Crystal & Symmetry & Case & Theory & Remark & Result \\
\hline
HfSiO4 & #141 & complex of yttrium on the hafnium site and fluorine on the oxygen site, charge state -1, total spin 1/2, point group approx. Cs & PBEsol on HSE06 geometries & this charge is never the stable one & summed spin population Σρ(F) 0.00 electrons; summed spin population Σρ(Hf) 0.09 electrons; summed spin population Σρ(O) 0.42 electrons; summed spin population Σρ(Si) 0.49 electrons; summed spin population Σρ(Y) 0.00 electrons \\
hexagonal La2O3 & - & complex of an oxygen vacancy and fluorine on the oxygen site, charge -3, spin 1, on the O site with 6 La at a mean 2.73 Å and the O site with 4 La at a mean 2.39 Å, about C1 symmetry & r2SCAN on HSE06 geometries & the ground state is unsure & summed spin population Σρ(F) 0.07 electrons; summed spin population Σρ(La) 1.33 electrons; summed spin population Σρ(O) 0.60 electrons \\
m-ZrO2 & - & complex of gallium on the zirconium site and fluorine on the oxygen site, S = 1/2 center of charge +1 and roughly C1 symmetry, on the O site coordinated by 3 Zr at 2.09 Å on average & r2SCAN on HSE06 geometries & a lower, rearranged state exists & summed spin population Σρ(F) 0.00 electrons; summed spin population Σρ(Ga) -0.01 electrons; summed spin population Σρ(O) 1.04 electrons; summed spin population Σρ(Zr) -0.03 electrons \\
monoclinic HfO2 & #14 & complex of strontium on the hafnium site and fluorine on the oxygen site, S = 1/2 center of charge 0 and roughly C1 symmetry, on the O site coordinated by 3 Hf at 2.08 Å on average & HSE06 & this charge is never the stable one & summed spin population Σρ(F) 0.00 electrons; summed spin population Σρ(Hf) -0.03 electrons; summed spin population Σρ(O) 1.01 electrons; summed spin population Σρ(Sr) 0.02 electrons \\
ZrHfO4 & #7 & complex of tungsten on the hafnium site and fluorine on the oxygen site, polar orthorhombic phase, Hf and Zr in alternate (001) planes, charge +1, spin 1, on the O site with 2 Hf and 1 Zr at a mean 2.11 Å, about C1 symmetry & PBEsol on HSE06 geometries & - & summed spin population Σρ(F) 0.06 electrons; summed spin population Σρ(Hf) 0.04 electrons; summed spin population Σρ(O) 0.42 electrons; summed spin population Σρ(W) 1.40 electrons; summed spin population Σρ(Zr) 0.08 electrons \\